Calculated properties

We ran r²SCAN+rVV10 on Tl2MgGeCl6 [R-3] and found that its energy above the convex hull is 46 meV atom⁻¹, its cohesive energy per atom is 3.27 eV atom⁻¹, its density ρ is 4.63 g/cm3 and its formation enthalpy with spin-orbit coupling is -1.390 eV atom⁻¹.